First-principles data

| compound | symmetry | system | experimental value | method | remark | result |
|---|---|---|---|---|---|---|
| Ag2S | Cmcm | (001)-plane biaxial strain: -1.5%, cell clamped out of plane | - | MACE-MPA-0 (machine-learned potential) | doubtful: it relaxed to a cell whose proportions differ from the given one's by over 8% | lowest zone-center optical phonon frequency (negative if imaginary) 41.71 1/cm |
| ordered Si0.5Ge0.5O2 | Cmmm | - | - | GGA-PBEsol | without LO-TO splitting | highest Γ-point phonon frequency 871 1/cm |
| RbB2C6 | Amm2 | - | - | GGA-PBE | - | mean density of states in a window of roughly ±0.2 eV centred on EF 0.231 states/eV per atom |
| Ni2PdPt | P4mm | - | - | r²SCAN | - | net magnetic moment μ 0.5 μB per atom |
| ordered AlP0.6As0.4 | I-4m2 | - | - | GGA-PBE | without LO-TO splitting | highest Γ-point phonon frequency 451 1/cm |
| VPt2Se4Te2 | P-3m1 | - | - | PBE+D3(BJ) | - | mean atomic volume 22 Å^3/atom |
| Nb2Ta2TiN5 | C2/m | (001)-plane biaxial strain: +1%, cell clamped out of plane | - | GGA-PBE | - | mean density of states in a window of roughly ±0.2 eV centred on EF 0.370 states/eV per atom; elastic strain energy 4.547 meV/atom; average in-plane stress (tensile positive) 6.960 GPa |
| Al3GaIn2S9 | - | free-standing 2D crystal | - | GGA-PBEsol | doubtful | electron affinity (EA) 5.5 eV |
| Cu3Au-type Ni3Mn | - | - | ordered moment 3.2 μB (for Mn, ordered alloy) | PW91 | - | mean density of states in a window of roughly ±0.2 eV centred on EF 0.918 states/eV per atom; ⟨vF⟩ 2.872 10⁵ m/s; spin polarisation near the Fermi level -1.71 %; maximum local spin moment 3.234 μB |
| SbBN2 | P3m1 | - | - | GGA-PBEsol | - | lowest zone-center optical phonon frequency (negative if imaginary) 162.4 1/cm |
| Sb2S3 | R-3m | - | - | PET-OMat-S+D3(BJ) (machine-learned potential) | - | elastic stiffness c44 20.93 GPa |
| half-Heusler LuNiBi | F-43m | - | - | GGA-PBE | without LO-TO splitting | highest Γ-point phonon frequency 169 1/cm |